DFT results

Compound, System, Theory, Shortest Si(adsorbate)-Cu(surface) bond length [angstrom]
SiF3 adsorbed on bare Cu(111), "coverage 1.14 per nm², intact", vdW-DF2, 2.32